First-principles data

Task: estimate the r2SCAN result for NiPtZn<sub>2</sub> in P4/mmm.
Answer: V/N 13.0 Å³/atom

Task: estimate the r2SCAN result for SrTeO3 in R3c.
Answer: theoretical density 5.23 g/cc, formation energy with respect to competing phases 78 meV/atom and cohesive energy E<sub>c</sub> 4.55 eV per atom
Measurements on SrTeO3 (phase not stated) find a density of 4.82 g/cm³.

Q: What does r2SCAN+rVV10 give for Cs<sub>2</sub>Pb<sub>2</sub>O<sub>3</sub> in Cmcm?
A: The pressure derivative of the average refractive index (dn/dP) is 34.62 10⁻³ per GPa, the maximum stress-optic constant C is 40.2 per TPa, the largest longitudinal-mode acousto-optic figure of merit is 69.62 10⁻¹⁵ s³/kg and the highest value of the Brillouin figure n⁷p²/(ρv) is 483.9 10⁻⁹ m² s/kg.

Task: estimate the r2SCAN+rVV10 result for LiCaAs in Pnma.
Answer: calculated VBM–CBM gap 1.48 eV

Task: estimate the r2SCAN with independent particles and HSE06's gap, where absorption reaches 1 per μm result for Ba<sub>3</sub>Si<sub>2</sub>O<sub>4</sub>Te<sub>3</sub> in R3m (remark: 0.75 eV above the gap).
Answer: optical absorption edge taken at α = 1 μm⁻¹ 3.58 eV

Task: estimate the GW (G0W0 from r2SCAN) result for hexagonal La2O2S in P-3m1 (start: r²SCAN).
Answer: calculated VBM–CBM gap 4.70 eV

Task: estimate the r2SCAN+rVV10 result for Ba(BF4)2 in I4/m.
Answer: lowest Γ-point optical vibrational wavenumber 53 1/cm and highest Γ-point phonon frequency including LO–TO splitting 1155 1/cm

Q: What does HSE06 with spin-orbit coupling give for ordered Mg<sub>0.5</sub>Cd<sub>0.5</sub>SiAs<sub>2</sub> in P222<sub>1</sub>?
A: The E<sub>g</sub>,dir − E<sub>g</sub> (HSE06+SOC) is 0.00 eV and the HSE06 band gap reduction due to spin-orbit coupling is 0.05 eV.